DFT results

* substitutional Cr_Hf defect at the (010) 180° domain wall of Pca2_1 Hf0.5Zr0.5O2, sign change of the tetragonal order parameter at a locally Pbca wall, polar sheets in register, layer-by-layer cation order along c, charge -1 defect at (x, y, z) = (0, 0, 0) of the nonpolar parent cell, one every 53 Å² of wall: r2SCAN+rVV10 d_min(Cr) at the lowest-energy domain-wall site 1.93 Å, Cr Bader charge at the energetically favored wall site 1.88 e, magnetic moment of Cr (at its best place at the wall) 2.75 μB, shortest bond length of Cr in the energetically favoured domain 1.93 Å, Bader partial charge of the chromium atom in its preferred domain 1.88 e, magnetic moment of Cr (in its preferred domain) 2.74 μB